DFT results

HSE06 on r2SCAN geometries predicts that a Zn atom (bonded to 4 O; 3.91 Å from the defect) at interstitial H (charge -1; as H on metal; nearest metals In at 1.8 Å, Ga at 2.7 Å, Zn at 2.8 Å, Ga at 3.1 Å and In at 3.3 Å) in low-density a-InGaZnO4 (ρ = 4.75 g/cm³) (remark: such values missed their lab check; a learned potential made the glass; usually not the lowest form at this charge) has a ⁶⁷Zn quadrupole coupling C_Q (eQV_zz/h) of -29.9 MHz.